Computed values

When the (110) surface of Y5CuGa4 (space group P4/mmm) (4.9 Å film) is calculated with HSE06, the electronic density of states near the Fermi level (within about 0.2 eV) is 0.618 states/eV per atom.

When Sc4P3S (space group Cmmm) is calculated with r2SCAN+SOC, the electronic density of states near the Fermi level (within about 0.4 eV) is 0.238 states/eV per atom.